First-principles data

an isolated pair of neutral Na and Tc atoms, lowest electronic state found, head-on collision, by centre-of-mass energy by scalar-relativistic PBE0 (remark: not checked against measurements) => classical turning point at 1000 eV 0.4905 angstrom, classical turning point at 3000 eV 0.3219 angstrom